Simulation summary

crystal & case & theory & remark & result \\
\hline
pristine Si(100) in the p(2×2) buckled-dimer reconstruction after an uptake of 3.4 Cl atoms nm⁻² & recoil ejection of Cl from the surface, kick along the outward normal to the Cl atom, which has 1 Cl-Si bond to the surface and is outermost, 1.18 nm² cell at 0 K & PBEsol on r2SCAN geometries & the same calculation in r2SCAN missed its lab check on differences between elements' cohesive energies & energy to remove a neutral Cl atom to infinity without relaxation 4.33 eV \\
initially clean Cu(110) with 1.4 Cl atoms added per nm² & recoil ejection of CuCl from the surface, kick along the outward normal to the group CuCl as a whole with ligands that it shared with its neighbours, which has 7 Cu-Cu and 1 Cl-Cu bonds to the surface and whose Cu lies 1.83 Å below the highest atom, 0.72 nm² cell at 0 K & r2SCAN+rVV10 on r2SCAN geometries & the same calculation in r2SCAN missed its lab check on differences between elements' cohesive energies & energy required to fully detach neutral CuCl without re-optimisation of either fragment 4.71 eV \\